Computed values

crystal & system & method & remark & frozen-fragment dissociation energy for loss of neutral HfF [eV] \\
\hline
(-111) facet of monoclinic HfO2, bare before replacement of O by 2 F at 0.8 nm⁻² & recoil ejection of HfF from the surface, HfF kicked as a unit along the outward surface normal, shared ligands included, bound by 6 Hf-O and 2 F-Hf bonds, Hf 1.59 Å below the topmost atom, 1.31 nm² supercell, T = 0 K & HSE06 on r2SCAN geometries & not checked against measurements & 20.19 \\